First-principles data

Task: estimate the r2SCAN+rVV10 result for Cs2BaO2 (R-3m, #166).
Answer: shear modulus 9 GPa and Young's modulus 24 GPa

Q: What does DFT-r2SCAN give for BaLa9Ge2S8 (R-3m, #166)?
A: The shear modulus is 41 GPa and the Young's modulus is 104 GPa.

Q: What does DFT-r2SCAN give for BaHf6N8 (P-31m, #162)?
A: The shear modulus is 57 GPa and the Young's modulus is 147 GPa.

Task: estimate the r2SCAN+rVV10 result for Sc4Ge5Cl (Cmcm).
Answer: shear modulus 58 GPa and Young's modulus 142 GPa

Q: What does r2SCAN+rVV10 give for K4PbI6 (R-3c, #167)?
A: The shear modulus is 6 GPa and the Young's modulus is 17 GPa.

Q: What does DFT-r2SCAN give for BaGe2 (barium digermanide) (P4332, #212)?
A: The shear modulus is 28 GPa and the Young's modulus is 70 GPa.

Q: What does DFT-r2SCAN give for TmNi2P2 (I4/mmm, #139)?
A: The shear modulus is 92 GPa and the Young's modulus is 232 GPa.

Q: What does DFT-r2SCAN give for SrV2O6 (Pbcn)?
A: The shear modulus is 47 GPa and the Young's modulus is 123 GPa.